DFT results

r2SCAN+rVV10 predicts that rhombohedral S24AsBr3 (space group R3m) has a volume per atom of 26.4 Å³/atom.